DFT results

Task: estimate the HSE06 on r²SCAN geometries result for an O atom (bonded to 3 Ga; 3.00 Å from the defect) at an O vacancy (charge 0; the missing O was bonded to 2 Ga and 1 Zn; nearest metals Ga at 1.4 Å, Ga at 1.6 Å, Zn at 2.4 Å, Ga at 3.1 Å and Ga at 3.3 Å) in amorphous gallium zinc oxide with an atomic Ga:Zn ratio of 2:1 (remark: such values missed their lab check; a learned potential made the glass).
Answer: ¹⁷O quadrupole coupling C_Q (eQV_zz/h) 6.73 MHz

Task: estimate the LDA result for the antipolar Pbca phase of HfO2 with 3.12% cation-site La and 1.56% anion-site H substitution (unstressed, disorder represented by a single Hf31LaO63H quasirandom cell) (remark: not checked against measurements).
Answer: total energy relative to the ferroelectric orthorhombic phase (Pca21) -15.3 meV per formula unit

Task: estimate the r²SCAN+rVV10 on rev-vdW-DF2 geometries result for an ordered monolayer of the alcohol C8H18O (R-OH → RO* + H*, R = octyl, H* on a surface anion) on bare rutile SnO2(110) (4.66 molecules per nm², 2 per cell) (remark: not checked against measurements; sensitive to the slab's thickness; protons moved, so the layer isn't quite the equation's product).
Answer: ΔE_rxn per molecule (vs uncoated surface + gas, negative if favourable) -2.10 eV

Q: What does LAK on r²SCAN geometries give for an O atom (bonded to 1 In, 1 Ga and 2 Zn at 1.97 to 2.30 Å) in a-InGaZnO (In:Ga:Zn = 1:4:1) (undefected host, quenched structure no. 6) (remark: such values missed their lab check; a learned potential made the glass)?
A: The ¹⁷O quadrupole coupling C_Q (eQV_zz/h) is -1.91 MHz.